A (100) slab of Bi3AsO6 [P-1] (against: water) was studied in r²SCAN+rVV10, where its semilocal ionization energy equals 5.43 eV and its semi-local DFT electron affinity (EA) equals 2.72 eV. Within r²SCAN+rVV10, a (010) slab of BeGaAsTe [Pmn21] (against: water) is found to have a semilocal ionization energy of 5.17 eV and a semi-local DFT electron affinity (EA) of 3.38 eV.